First-principles data

Within r2SCAN+rVV10, the (111) surface of CaSc2Te4 (space group P2/m) is found to have an E_surf of 0.44 J/m^2.

Ca2WO5 (21-1) (space group P21/c, #14) was studied in r2SCAN+rVV10, where its E_surf equals 0.69 J/m^2.

CaAu6Bi2 (0001) (space group P3m1, #156) was studied in r2SCAN+rVV10, where its E_surf equals 0.95 J/m^2.

TaMn (110) (space group Pm-3m, #221) (without spin polarization) was studied in DFT-r2SCAN, where its E_surf equals 3.32 J/m^2.

LiY3Te4 (001) (space group I4/mmm, #139) was studied in r2SCAN+rVV10, where its E_surf equals 0.53 J/m^2.

Ca3WO6 (01-12) (space group R-3, #148) was studied in r2SCAN+rVV10, where its E_surf equals 1.24 J/m^2.

Within r2SCAN+rVV10, Mg2HgZnS4 (114) (space group I-42m, #121) is found to have an E_surf of 0.74 J/m^2.

The (01-14) surface of Bi2In2Se5 (space group P-3m1) was studied in r2SCAN+rVV10, where its E_surf equals 0.49 J/m^2.

Cr2Mn3Ga (001) (space group P4/mmm, #123) was studied in DFT-r2SCAN, where its E_surf equals 1.43 J/m^2.

Within DFT-r2SCAN, Ca6Sn2NF (111) (space group Fm-3m, #225) (remark: may be polar) is found to have an E_surf of 0.80 J/m^2.

Within r2SCAN+rVV10, alpha-AgSbS2 (101) (space group C2/c, #15) is found to have an E_surf of 0.41 J/m^2.

The (11-20) surface of Th5CoSb3 (space group P63/mcm) was studied in r2SCAN+rVV10, where its E_surf equals 1.16 J/m^2.